1. AlCsF4H4O2 [#15], neutral F vacancy (site 1 of 2), 24-atom cell: AM05 net spin moment of the cell 1 μB, largest spin moment on one atom 0.070 μB
2. HgS4Te4Zn7 [#156], As at the Te position (site 4 of 4), 1 in 12: B3LYP (remark: doubtful) net spin moment of the cell 0.000 μB, largest spin moment on one atom 0.125 μB
3. AZTS [#121], Nb at the Sn position, 1 in 4: SOGGA (remark: doubtful: the moment doesn't fit the electron count, so bands are partly filled on this k-mesh) net spin moment of the cell 0.777 μB, largest spin moment on one atom 0.510 μB
4. Al2Ga4N3P3 [#3], neutral Al vacancy (site 2 of 2), 24-atom cell: LDA (remark: doubtful) net spin moment of the cell 0.000 μB, largest spin moment on one atom 0.000 μB
5. bridgmanite (MgSiO3) [Pnma], Bi substituting for Mg, 1 in 8: PBEsol net spin moment of the cell 0.926 μB, largest spin moment on one atom 0.191 μB
6. chalcopyrite AgGaSe2 [I-42d], Ru substituting for Ga, 1 in 10: LDA (remark: doubtful) net spin moment of the cell 0.278 μB, largest spin moment on one atom 0.135 μB
7. Cd2S2Te3Zn3 [#8], In at the Cd position (next to 4 Te), 1 in 6: LDA (remark: doubtful) net spin moment of the cell 0.331 μB, largest spin moment on one atom 0.046 μB
8. ZnPbF6 (zinc lead fluoride) [#148], Au at the Zn position, 1 in 4: LDA net spin moment of the cell 1.068 μB, largest spin moment on one atom 0.628 μB
9. LiZnCl3 (lithium zinc chloride), neutral Cl vacancy (4-fold site) in a sheet, 40-atom cell: r²SCAN net spin moment of the cell 1 μB, largest spin moment on one atom 0.227 μB
10. BaPb2I6 (barium lead iodide) [#166], neutral Ba vacancy, 36-atom cell: r2SCAN+D3(BJ) net spin moment of the cell 1.985 μB, largest spin moment on one atom 0.179 μB
11. Ca2Ru3O8 (calcium ruthenium oxide) [#1], vanadium at the Ru position (site 2 of 3), 1 in 6: TASK net spin moment of the cell 5 μB, largest spin moment on one atom 1.664 μB
12. TiO2-II [Pbcn], Co substituting for Ti, 6.25% Co: r2SCAN+rVV10 (remark: doubtful: the run may have ended in a false, metastable or unconverged electronic or spin state) net spin moment of the cell 5 μB, largest spin moment on one atom 3.152 μB
13. manganese mononitride [#139], P at the N position, 1 in 16: HSE06 (remark: doubtful) net spin moment of the cell 0.549 μB
14. Na4RuH6 (sodium ruthenium hydride) [#167], Rh at the Ru position, 1 in 4: HSE06 (remark: doubtful) net spin moment of the cell 0.499 μB, largest spin moment on one atom 0.157 μB
15. K2Te5 (potassium telluride) [#12], Sb at the Te position (4-fold site), 1 in 20: PBEsol (remark: doubtful) net spin moment of the cell 0.467 μB, largest spin moment on one atom 0.040 μB
16. GeLi2MgS4 [#82], Sb at the Ge position, 1 in 5: r2SCAN+D3(BJ)-ATM net spin moment of the cell 1 μB, largest spin moment on one atom 0.151 μB